When monoclinic scandium oxide is calculated with PBE0, the calculated largest energy gap near the Fermi level is 5.958 eV and the calculated energy gap between occupied and unoccupied states is 5.958 eV. Experiment gives Sc2O3 (Ia-3) a band gap of 5.7 eV. When a neutral Ge vacancy (site 3 of 3) in CaGe2O5 [P-1] (32-atom supercell, referenced to the pure elements) is calculated with LDA (remark: doubtful: it includes the strain energy of another functional's geometry), the E_f is 12.09 eV. When a neutral K vacancy in potassium iron(II) fluoride [I4/mcm] (supercell of 30 atoms) is calculated with LDA, the density of states within about 0.4 eV of the Fermi energy is 0.651 states/eV per atom, the degree of spin polarisation around E_F is -99.97 %, the cell spin magnetic moment is 25 Bohr magnetons and the maximum spin magnetic moment on a single atom is 3.775 Bohr magnetons. When Mn at the Ti position (site 2 of 3) in Ti3VSi4 [Pmmm] (8.33% Mn doping) is calculated with PBEsol, the density of states within about 0.4 eV of the Fermi energy is 0.674 states/eV per atom, the degree of spin polarisation around E_F is 1.85 % and the maximum spin magnetic moment on a single atom is 1.901 Bohr magnetons. We ran r²SCAN on HfTiSn2S8 [C2/m] and found that its enthalpy of mixing ΔH_mix from the Imma end members TiSnS4 and HfSnS4 is 2.655 meV atom⁻¹. When MoReS4 [Pmma] is calculated with PBE+D3(BJ), the density of states within about 0.4 eV of the Fermi energy is 0.413 states/eV per atom. We ran PBE on ZrTiGe2Si2 [F222] and found that its density of states within about 0.2 eV of the Fermi energy is 0.359 states/eV per atom. We ran PBEsol on the (010) surface of InSn [C2/m] (4.9 Å film) (remark: doubtful: the k-mesh, or the interpolation on it, may be too coarse) and found that its density of states within about 0.2 eV of the Fermi energy is 0.542 states/eV per atom. When HfSnSi2O8 [Cmm2] is calculated with PBE, the calculated E_g is 2.44 eV. When InAl2GaAs3Sb [Cm] is calculated with PBEsol, the bulk modulus K is 61 GPa. We ran PET-MAD-S 1.6 (machine-learned potential) on Ag2CuSn [P2_1/m] and found that its bulk modulus K is 88 GPa. We ran HSE06 on Ga2AsSb(11-20) [P3m1] (thickness t = 10.6 Å) and found that its CBM depth below vacuum is 3.84 eV.